Computed values

Q: What does DFT (PBEsol) give for ZrMoN2 (#187) (biaxial ε_∥ = +1%, (0001) plane)?
A: The lattice parameter a is 3.660 Å, the unit-cell parameter c is 4.398 Å, the density ρ is 7.005 g/cc, the average nearest-neighbour interatomic distance is 2.113 Å, the minimum first-shell coordination distance d_min of N is 2.113 Å and the longest N–neighbour distance in the first coordination sphere is 2.199 Å.